[PBE0-D3(BJ) on r2SCAN+rVV10 geometries] amorphous La2O3, reaction La-O + NH3 → La-NH2 + H-O of one molecule with one La-O bond, at one 2.46 Å bond picked as typical, with the attacked La bonded to 7 O, and the leaving O to 4 La at angles of 104°, 106° and 135° to the bond (remark: barely checked against measurements; a learned potential made the glass; other bonds change too; probably about 0.2 eV too low, to judge by coupled cluster on molecules; the search is unsure in glasses with a metal; includes the molecule's move from another atom, where it may react more easily; the attacked bond doesn't fully break): barrier to reaction from the molecule's energetically most favourable state beside the bond = 1.22 eV
[HSE06-D3(BJ)//r2SCAN+rVV10] bare (001) face of GaAs with the β-type centered (4×4) reconstruction, reaction NH3(g) → NH2* + H* (dissociative adsorption) at the two atoms of one dimer (bare As and bare As), mid-block dimer, 1.28 nm² periodic cell (remark: r2SCAN+rVV10 missed its lab check on barriers): activation energy from the adsorbed state = 2.44 eV, apparent activation energy (TS relative to the separated reactants) = 2.14 eV
[HSE06-D3(BJ)//r2SCAN+rVV10] Si0.5Ge0.5(100)-(2×1) with its dimer atoms each bearing one F, etch step F2(g) → F (on a further Ge and a further Si) + F (on the site's own Si), with the surface's Ge-Si parted (the first reaction of F2 near the Si-Ge dimer bond of (*Ge)2(*GeF)SiF), near the site: one Ge atom starts bonded to F at 1.74, Si at 2.40, Si at 2.41, Si at 2.46 Å, 1.22 nm² cell (remark: r2SCAN+rVV10 missed its lab check on barriers; another bond may react more easily; one random arrangement of the alloy; the saddle may be that of another motion): activation energy from the adsorbed state = -0.02 eV, energy of the transition state relative to the isolated reactants = -0.02 eV, barrier height for the reverse reaction = 6.59 eV, overall activation barrier (maximum energy increase from any state to a subsequent one) = 0.00 eV
[ωB97M-V//r2SCAN+rVV10] 4H-polytype SiC(0001) otherwise covered by H, reaction H(g) + NH2* → NH* + H2(g) (abstraction by a radical) at a surface Si atom, adjacent Si-H group, surface supercell of 0.98 nm² (remark: r2SCAN+rVV10 missed its lab check on barriers): activation energy from the adsorbed state = 0.77 eV, apparent activation energy (TS relative to the separated reactants) = 0.81 eV, barrier for the back reaction of the adsorbed products = 0.40 eV, overall energy barrier including desorption (largest rise from any state to a later one) = 0.81 eV
[HSE06-D3(BJ)//r2SCAN+rVV10] hydroxylated α-cristobalite SiO2(101) with 4.9 single silanols per nm², reaction O-H* + Ir(EtCp)(cod) → O-Ir(cod)* + EtCpH (first ligand exchange; cod = 1,5-cyclooctadiene), 1.63 nm² supercell (remark: r2SCAN+rVV10 missed its lab check on barriers; the saddle may be that of another motion): E_a, largest rise from a local minimum to a saddle point = 1.57 eV, back-reaction barrier (largest minimum-to-saddle climb) = 0.48 eV
[rev-vdW-DF2//r2SCAN+rVV10] β-Si3N4(0001) with a mixed termination of 6.0 NH and 6.0 Cl per nm², etch step (*N)2SiCl2 + HCl(g) → (*N)SiCl3 + *NH (HCl breaking the Si-N back bond; once the site has reacted with 1 HCl; the site also has a dative bond to *NH2), cell area 1.50 nm² (remark: r2SCAN+rVV10 missed its lab check on barriers; a barrierless path may exist; a higher saddle may lie on the way; includes the relief of any strain from the step before; other bonds change too; the saddle covers only a later part of the step): energy barrier measured from the path's initial state = 3.92 eV, E(TS) − E(separated reactants) = 1.91 eV
[r2SCAN+rVV10] otherwise H-passivated Ge(110) surface, reaction GeH3Cl(g) → GeH3* + Cl* (dissociative adsorption) at two bonded surface atoms (bare Ge and bare Ge), 1.36 nm² supercell (remark: this method missed its lab check on barriers): activation energy from the adsorbed state = 0.36 eV, apparent activation energy (TS relative to the separated reactants) = -0.10 eV, reverse activation barrier E_a(rev) = 1.91 eV, effective energy barrier (largest climb from any state to any later state on the path) = 0.36 eV
[r2SCAN+rVV10] otherwise bare GaP(110) surface, reaction SH* → S* + H* (decomposition of an adsorbed fragment; the group's H moves to a surface P atom that is three or more bonds from its site, and its S atom bonds to a surface Ga atom that is two bonds from its site) at two bonded surface atoms (Ga-SH and P-H), cell area 1.25 nm² (remark: this method missed its lab check on barriers): E_a from the initial state of the path = 0.74 eV, E_a,rev from an intermediate = 0.02 eV
[HSE06-D3(BJ)//r2SCAN+rVV10] ZrF4 (β polymorph), (100) surface, ligand transfer F* + CH3COOH → CH3COO* + HF, which hands CH3COO to a top Zr atom (originally bonded to 6 F), 1.54 nm² supercell (remark: r2SCAN+rVV10 missed its lab check on barriers; a lower path may exist): activation energy from the adsorbed state = 1.29 eV, energy of the transition state relative to the isolated reactants = -0.33 eV, E_TS − E_products(ads) = 0.21 eV
[ωB97M-V//r2SCAN+rVV10] otherwise adsorbate-free InAs(110) surface, reaction AsH3(g) + CH3* → AsH2* + CH4(g) (exchange with a surface group; the molecule's H atom bonds to the surface group's C atom, and the rest of the molecule stays on the surface) at a surface In atom, adjacent As-H group, surface supercell of 1.57 nm² (remark: not checked against measurements): activation energy from the adsorbed state = 1.14 eV, apparent activation energy (TS relative to the separated reactants) = 0.46 eV, barrier for the back reaction of the adsorbed products = 1.84 eV
[rev-vdW-DF2//r2SCAN+rVV10] rutile-structured SnO2(110) after surface fluorination to 9.3 F/nm², ligand transfer F* + Hhfac → hfac* + HF, which hands hfac to a top Sn atom (originally bonded to 5 O and 1 F), 1.29 nm² supercell (remark: r2SCAN+rVV10 missed its lab check on barriers; a lower path may exist; sensitive to the slab's thickness): activation energy from the adsorbed state = 0.97 eV, energy of the transition state relative to the isolated reactants = 0.52 eV, E_TS − E_products(ads) = 0.24 eV
[ωB97M-V//r2SCAN+rVV10] hydroxylated monoclinic ZrO2(-111) with 2.3 singly coordinated (terminal) OH, 2.3 bridging OH and 2.3 H2O per nm², reaction O-H* + Ti(NMe2)4 → O-Ti(NMe2)3* + HNMe2 (first ligand exchange), 1.33 nm² supercell (remark: r2SCAN+rVV10 missed its lab check on barriers; a barrierless path may exist; a lower path may exist): activation energy from the adsorbed state = 0.24 eV, apparent activation energy (TS relative to the separated reactants) = -0.76 eV, barrier for the back reaction of the adsorbed products = 0.70 eV, overall energy barrier including desorption (largest rise from any state to a later one) = 0.24 eV
[rev-vdW-DF2//r2SCAN+rVV10] Si(110), with one H on each top Si atom, etch step (*Si)(*SiH)SiBr2 + HBr(g) → (*SiH)SiBr3 + *SiH (HBr breaking the Si-Si back bond; once the site has reacted with 1 HBr), 1.25 nm² cell (remark: r2SCAN+rVV10 missed its lab check on barriers; a lower path may exist): activation energy from the adsorbed state = 1.68 eV, E(TS) − E(separated reactants) = 1.40 eV, backward barrier = 3.42 eV
[RPBE//r2SCAN+rVV10] otherwise clean AlSb(110), reaction Cl* + H* → HCl(g) (recombinative desorption) at two bonded surface atoms (Al-Cl and Sb-H), 1.61 nm² cell (remark: r2SCAN+rVV10 missed its lab check on barriers): energy barrier = 1.33 eV, barrier for the back reaction of the adsorbed products = 0.15 eV, overall energy barrier including desorption (largest rise from any state to a later one) = 1.33 eV
[r2SCAN+rVV10] clean (001)-oriented slab of monoclinic WO3, etch step SF6(g) → F (on 1 W) + SF5 (on 1 O) (SF6 breaking its S-F bond), 1.08 nm² supercell (remark: not checked against measurements; a lower path may exist): activation energy from the adsorbed state = 2.54 eV, energy of the transition state relative to the isolated reactants = 2.06 eV, barrier height for the reverse reaction = 2.45 eV, overall activation barrier (maximum energy increase from any state to a subsequent one) = 2.54 eV
[r2SCAN+rVV10] bare Ru(10-10), etch step XeF2(g) → F (on 1 Ru) + XeF (on 2 Ru) (XeF2 breaking its Xe-F bond), 0.92 nm² cell (remark: not checked against measurements; no saddle was found; r2SCAN+rVV10's magnetism here may be an artefact): activation barrier relative to the initial state = 0.00 eV
[RPBE//r2SCAN+rVV10] clean alpha-Al2O3 (1-102), etch step *AlF2 + HF(g) → *AlF2-F + H (on 1 O), where F is shared with Al (HF splitting its H-F bond; once the site has reacted with 2 HF), cell area 1.22 nm² (remark: not checked against measurements; a barrierless path may exist; a higher saddle may lie on the way; the saddle covers only a later part of the step): energy barrier measured from the path's initial state = 0.06 eV, E(TS) − E(separated reactants) = -1.18 eV, overall reaction barrier, taken as the greatest climb from any state to one after it = 0.13 eV
[rev-vdW-DF2//r2SCAN+rVV10] bixbyite-structure In2O3(111) surface hydroxylated with 3.4 bridge-bonded OH per nm², reaction O-H* + SnMe(NMe2)3 → O-SnMe(NMe2)2* + HNMe2 (first ligand exchange), 1.78 nm² supercell (remark: r2SCAN+rVV10 missed its lab check on barriers; a barrierless path may exist; the saddle may be that of another motion): activation barrier relative to an intermediate = 0.13 eV, apparent activation energy (TS relative to the separated reactants) = -1.20 eV, barrier for the back reaction of the adsorbed products = 0.45 eV
[r2SCAN+rVV10] HfF4(100) surface with one added formula unit of HfF4, ligand transfer F* + Sn(acac)2 → acac* + SnF(acac), which hands acac to the added Hf atom (originally bonded to 6 F), 1.52 nm² supercell (remark: this method missed its lab check on barriers; a lower path may exist): activation energy from the adsorbed state = 0.08 eV, energy of the transition state relative to the isolated reactants = -1.60 eV, E_TS − E_products(ads) = 0.95 eV
[HSE06-D3(BJ)//r2SCAN+rVV10] LaF3 (0001), ligand transfer F* + NbCl5 → Cl* + NbFCl4, which hands Cl to a top La atom (originally bonded to 9 F), 1.33 nm² supercell (remark: r2SCAN+rVV10 missed its lab check on barriers; a higher saddle may lie on the way; a lower path may exist): activation energy from the adsorbed state = 0.91 eV, energy of the transition state relative to the isolated reactants = -0.99 eV, E_TS − E_products(ads) = 0.19 eV
[rev-vdW-DF2//r2SCAN+rVV10] bare Co(0001) facet, reaction SiH3* → SiH2* + H* (further dissociation; following SiH4 → SiH3* + H*; the grafted Si is bonded to three Co of the surface), 0.84 nm² supercell (remark: not checked against measurements): energy barrier = 0.02 eV, reverse activation barrier E_a(rev) = 0.16 eV
[r2SCAN on r2SCAN+rVV10 geometries] amorphous phase of As2Se3, reaction As-As + HF → As-F + H-As of one molecule with one As-As bond, for the bond with the lowest-lying transition state identified (remark: barely checked against measurements; a learned potential made the glass; probably about 0.2 eV too low, to judge by coupled cluster on molecules): barrier to reaction from the molecule's energetically most favourable state beside the bond = 1.22 eV
[ωB97M-V//r2SCAN+rVV10] otherwise adsorbate-free GaSb(110) surface, reaction Al(CH3)2* → AlCH3* + CH3* (decomposition of an adsorbed fragment; the group's CH3 moves to a surface Ga atom that is bonded to its site, and its Al atom bonds to a surface Ga atom that is bonded to its site) at two bonded surface atoms (Ga-CH3 and Sb-Al(CH3)2), 1.58 nm² supercell (remark: r2SCAN+rVV10 missed its lab check on barriers; the surface rearranged as it relaxed): E_a, largest rise from a local minimum to a saddle point = 0.63 eV, reverse activation barrier E_a(rev) = 0.03 eV
[RPBE//r2SCAN+rVV10] bare r-TiO2(110) (r = rutile), ligand transfer O* + PCl3 → O-PCl2* + Cl*, which hands Cl to a top Ti atom (originally bonded to 5 O), 1.15 nm² supercell (remark: not checked against measurements; a higher saddle may lie on the way; a lower path may exist; a spin crossing wasn't calculated; its electronic state is in doubt; other bonds change too; sensitive to the slab's thickness; the saddle covers only a later part of the step; the surface has already gained unpaired spins): activation energy from the adsorbed state = 0.02 eV, overall activation barrier (maximum energy increase from any state to a subsequent one) = 1.30 eV